Simulation summary

MgO in Fm-3m, Fe on Mg's site, charge -1, spin 3/2, about D2h symmetry, nucleus: Mg with 6 O at 2.01 to 2.11 Å, 4.23 Å from the atom with the most spin, mean of 2 alike by HSE06 (remark: the isotropic part lacks core polarization) → isotropic part of the ²⁵Mg hyperfine tensor -0.66 MHz, ²⁵Mg axial hyperfine parameter b (A∥ = a + 2b) -0.10 MHz